* TaRhPtCu (I-4m2): r2SCAN meta-GGA ρλ figure of merit along the worst transport axis 16.3 ×10⁻¹⁶ Ω m²
* Y3Cu4Si2 (C2/m): r2SCAN meta-GGA ρλ figure of merit along the worst transport axis 24.3 ×10⁻¹⁶ Ω m²
* Y2Ni4InSi3 (P-4m2): r2SCAN meta-GGA ρλ figure of merit along the worst transport axis 19.6 ×10⁻¹⁶ Ω m²
* LaIr2GeAs (P4/nmm): r2SCAN meta-GGA ρλ figure of merit along the worst transport axis 46.3 ×10⁻¹⁶ Ω m²
* Mo2MnSnN (P4/mmm): r2SCAN meta-GGA ρλ figure of merit along the worst transport axis 12.8 ×10⁻¹⁶ Ω m², charge-current spin polarization Pj 17 %
* Ba2Se (P-3m1): r2SCAN+rVV10 ρλ figure of merit along the worst transport axis 109 ×10⁻¹⁶ Ω m², charge-current spin polarization Pj 48 %
* CrMnP2 (Pmc21): r2SCAN meta-GGA ρλ figure of merit along the worst transport axis 26.4 ×10⁻¹⁶ Ω m²
* LaPdAl4 (Cmcm): r2SCAN meta-GGA ρλ figure of merit along the worst transport axis 31.0 ×10⁻¹⁶ Ω m²